Simulation summary

r²SCAN gives an O atom (bonded to 2 Ga and 1 Zn; 2.83 Å from the defect) at interstitial H (charge -1; as H on metal; nearest metals Zn at 1.6 Å, In at 2.1 Å, Zn at 2.8 Å, In at 3.0 Å and Ga at 3.3 Å) in amorphous InGaZnO4 (remark: not checked against measurements; a learned potential made the glass; usually not the lowest form at this charge; without the cell's charged background, about 0.2 eV higher per unit of positive charge; with the core hole its sign may differ) an initial-state O 1s binding energy relative to the average for oxygen in the defect-free film of 0.48 eV and an initial-state O 1s core-level shift (CLS) from the same atom's binding energy in the pristine structure of 0.01 eV. rev-vdW-DF2 predicts that *C<sub>2</sub>H<sub>5</sub> + *O → *C<sub>2</sub>H<sub>4</sub> + *OH on Ru(10-15) (remark: this method missed its lab check) has a barrier height from the separately adsorbed reactants of 1.36 eV. HSE06//r²SCAN+rVV10 gives a-HfO<sub>2</sub>, initial OH density 6.7 nm⁻², OH → Cl exchange 1.7 nm⁻² (surface unit cell of 1.20 nm²) (remark: a rebuilt layer, which a real surface needn't reach; one patch of a glass that a learned potential made) a valence band maximum of the slab relative to vacuum of -7.06 eV and an E<sub>LUMO</sub> − E<sub>vac</sub> of the slab of -1.62 eV. rev-vdW-DF2//r²SCAN+rVV10 predicts that Si(nPr)Cl3 adsorbed on amorphous SiO2 with 2.1 OSiMe3 and 2.1 OH per nm² (0.69 intact molecules per nm²) (remark: not checked against measurements; distant slab atoms move, so it may depend on the cell's size; one small patch, and a learned potential made the glass; the surface is metastable, as it has a lower form) has an adsorption energy, defined as E(adsorbate/surface) − E(surface) − E(free adsorbate) of -0.59 eV. r²SCAN+rVV10 predicts that the etch step CCl4(g) → CCl (on 1 Ir) + Cl (on 1 Ir) + 2 Cl (each on 3 Ir) (CCl4 breaking its C-Cl bond) on (111)-oriented iridium with a clean surface (surface unit cell of 1.02 nm²) has a zero-point energy change upon adsorption prior to reaction of 0 eV and a change in zero-point energy from the separated reactants to the product of -0.02 eV. transition-state theory on RPBE//r²SCAN+rVV10 predicts that the etch step (*Si)2(*SiH)SnH + HCl(g) → (*Si)2SnHCl + *SiH2 (HCl breaking the Sn-Si dimer bond; Sn in place of the reacting Si atom) on H-terminated Si(100)-(2×1) (one H per dimer atom) (1.18 nm² supercell) (remark: r2SCAN+rVV10 missed its lab check on barriers) has a log10(r/s⁻¹) for barrier crossing per vacant site from the gas at 1 Torr and 25 °C of -20.0, a log10(r/s⁻¹) for barrier crossing per vacant site from the gas at 1 Torr and 250 °C of -10.0 and a log10(r/s⁻¹) for barrier crossing per vacant site from the gas at 1 Torr and 600 °C of -4.5. r²SCAN gives the recoil ejection of Al from the surface of bare α-Al2O3(0001) (kick 25° from the outward normal at a random open azimuth to the Al atom, which has 3 Al-O bonds to the surface and is outermost, 1.37 nm² cell at 0 K) (remark: not checked against measurements) a single-point removal energy of neutral Al with no geometry optimization of 14.37 eV. HSE06 on r²SCAN geometries gives a Zn atom (bonded to 4 O; 3.74 Å from the defect) at an O vacancy holding one H (charge -1; as H on metal; the missing O was bonded to 2 Ga and 2 Zn; nearest metals Ga at 1.8 Å, Ga at 2.2 Å, Zn at 2.4 Å, Zn at 2.6 Å and Zn at 2.9 Å) in a-InGaZnO (In:Ga:Zn = 1:3:6) (remark: such values missed their lab check; a learned potential made the glass; metals trap two of the electrons, and in HSE06 such forms are almost never as stable as charge +1) a ⁶⁷Zn quadrupolar coupling constant C_Q of -27.0 MHz. ωB97M-V//ωB97X-D3(BJ) predicts that gaseous ZrCl2 (name: zirconium dichloride) (remark: the singlet is spin-contaminated, so the true gap is probably about twice this) has a singlet energy relative to the triplet (without ZPE) of 0.09 eV. PBE0-D3(BJ)//ωB97X-D3(BJ) predicts that gaseous Cr(CO)5⁺ (doublet, cation of: pentacarbonylchromium) (remark: a ground state's spin is unsure) has an electronic energy of the quartet relative to the doublet of 0.03 eV. rev-vdW-DF2 gives SiH<sub>4</sub>* dissociation to SiH<sub>3</sub>* + H* on (CH<sub>3</sub>)<sub>3</sub>CN/Mo(110) with 2.9 (CH<sub>3</sub>)<sub>3</sub>CN species/nm² (1.75 nm² surface supercell) (remark: not checked against measurements; it may split as it lands; an adsorbed state may be short-lived) an energy of reaction with all species adsorbed separately of -0.41 eV. PBE0-D3(BJ)//ωB97X-D3(BJ) gives gaseous Te(NMe2)(OH) (name: (dimethylamido)(hydroxo)tellurium) (remark: not checked against measurements) a VIE of 8.07 eV, an AIE of 7.38 eV, an adiabatic EA of 0.73 eV and a VDE (anion) of 2.00 eV. PBE0-D3(BJ)//ωB97X-D3(BJ) predicts that gaseous Ru(allyl)2(CO) (name: bis(allyl)(carbonyl)ruthenium) (remark: not checked against measurements) has a VIE of 7.69 eV, an AIE of 6.86 eV, a vertical EA of 0.39 eV, an adiabatic EA of 0.80 eV and a VDE (anion) of 1.20 eV. HSE06 on r²SCAN geometries predicts that an O atom (bonded to 3 In and 1 Zn; 2.91 Å from the defect) at interstitial H (charge -1; as H on metal; nearest metals In at 1.8 Å, In at 2.1 Å, Zn at 2.3 Å, In at 3.2 Å and In at 3.3 Å) in a-InGaZnO (In:Ga:Zn = 5:1:3) (remark: such values missed their lab check; a learned potential made the glass; usually not the lowest form at this charge; includes a lasting rearrangement of the glass; the sign means little, as η is near 1) has a C_Q(¹⁷O) of 1.50 MHz. PBE0-D3(BJ) predicts that gaseous YCp2(hmds) (hmds: bis(trimethylsilyl)amido) has a shortest centre–ligand Y–C bond length of 2.622 angstrom, a maximum Y-C distance between the central atom and its ligands of 2.659 angstrom, a r(Y-N) between the central atom and the ligand of 2.213 angstrom, an IAO charge on the central Y of 1.25 e and a central-atom Y charge from Bader charge analysis of 2.01 e. r²SCAN-D4//ωB97X-D3(BJ) gives the electron-impact fragmentation of C<sub>3</sub>F<sub>6</sub> gas into the anion C<sub>2</sub>F<sub>3</sub>⁻ and the cation CF<sub>3</sub>⁺ (parent molecule: hexafluoropropene) (remark: not checked against measurements) a thermochemical threshold at 0 K of 11.39 eV.